Simulation summary

Crystal	Symmetry	System	Theory	Remark	Isotropic ²⁷Al HFCC [MHz]	²⁷Al dipolar hyperfine coupling b (A∥ = a_iso + 2b) [MHz]
alpha-Al2O3	R-3c	interstitial Ni, charge +2, spin 1, about S6 symmetry, nucleus: Al with 6 O at 1.81 to 2.08 Å, 2.83 Å from the atom with the most spin, mean of 6 alike	HSE	the isotropic part lacks core polarization	-0.97	0.77
wurtzite AlN	P63mc	Mn on Al's site, charge +1, spin 3/2, about Cs symmetry, nucleus: Al with 4 N at 1.87 to 1.94 Å, 3.05 Å from the atom with the most spin, mean of 2 alike	r2SCAN on HSE06 geometries	the isotropic part lacks core polarization	3.82	0.81